Computed values

LaCuMg2S4 (Cmcm) by HSE06 + SOC => undoped Seebeck coefficient (a, 900 K) -565 μV/K, undoped Seebeck coefficient (b, 900 K) -530 μV/K, undoped Seebeck coefficient (c, 900 K) -336 μV/K
Ag2CuSbS4 (I-42m) by HSE06 + SOC => undoped Seebeck coefficient (600 K) -324 μV/K, undoped Seebeck coefficient (900 K) -215 μV/K
SrCuScS<sub>3</sub> (Cmcm) by HSE06 + SOC => undoped Seebeck coefficient (900 K) -186 μV/K
Ta2NiSe5 (Cmcm) by r2SCAN + SOC (remark: The undoped crystal's own electrons and holes change the coefficient by 10 μV/K or more up to 10²⁰ per cm³ at 300 K, up to 10²¹ at 600 K and up to 10²¹ at 900 K, and the second set's often at heavier doping and lower temperature too. Those values, of which some even have their sign reversed, hang on the overlap, and on giving electrons and holes the same relaxation time. r2SCAN can close a real gap) => undoped Seebeck coefficient (a, 300 K) -6 μV/K
WNiP<sub>2</sub> (P6<sub>3</sub>/mmc) by r2SCAN + SOC (remark: The undoped crystal's own electrons and holes change the coefficient by 10 μV/K or more up to 10²¹ per cm³ at 300 K, up to 10²¹ at 600 K and up to 10²¹ at 900 K, and the second set's often at heavier doping and lower temperature too. Those values, of which some even have their sign reversed, hang on the overlap, and on giving electrons and holes the same relaxation time. r2SCAN can close a real gap. HSE06 gives these bands no gap) => undoped Seebeck coefficient (900 K) -7 μV/K
SrZnSi (P6<sub>3</sub>/mmc) by r2SCAN + SOC (remark: The undoped crystal's own electrons and holes change the coefficient by 10 μV/K or more up to 10²⁰ per cm³ at 300 K, up to 10²⁰ at 600 K and up to 10²¹ at 900 K, and the second set's often at heavier doping and lower temperature too. Those values, of which some even have their sign reversed, hang on the overlap, and on giving electrons and holes the same relaxation time. r2SCAN can close a real gap. HSE06 gives these bands no gap) => undoped Seebeck coefficient (a, 300 K) -4 μV/K, undoped Seebeck coefficient (a, 600 K) -2 μV/K, undoped Seebeck coefficient (a, 900 K) 4 μV/K, undoped Seebeck coefficient (c, 300 K) -46 μV/K
Bi<sub>4</sub>In<sub>2</sub>S<sub>9</sub> (P-3c1) by HSE06 + SOC => undoped Seebeck coefficient (c, 600 K) 472 μV/K, undoped Seebeck coefficient (c, 900 K) 373 μV/K
CuCoZrS4 (Imma) by HSE06 + SOC => undoped Seebeck coefficient (a, 600 K) -238 μV/K, undoped Seebeck coefficient (a, 900 K) -140 μV/K, undoped Seebeck coefficient (b, 600 K) -415 μV/K, undoped Seebeck coefficient (b, 900 K) -191 μV/K, undoped Seebeck coefficient (c, 600 K) 352 μV/K, undoped Seebeck coefficient (c, 900 K) 269 μV/K